SevenNet-0 (machine-learned potential) run on Hf4Pt3Pd in No. 6 finished: lowest optical phonon at the zone centre (negative if imaginary) = 37.72 cm⁻¹
PET-MAD-S 1.6 (machine-learned potential) run on In8Al2P8BiSb in Pm finished: lowest optical phonon at the zone centre (negative if imaginary) = 29.40 cm⁻¹
MACE-MPA-0 (machine-learned potential) run on Sn5CdSe6 in C2/m finished: lowest optical phonon at the zone centre (negative if imaginary) = 43.55 cm⁻¹
r²SCAN run on ZrVCu2Ga4 in No. 99 finished: lowest optical phonon at the zone centre (negative if imaginary) = 77.62 cm⁻¹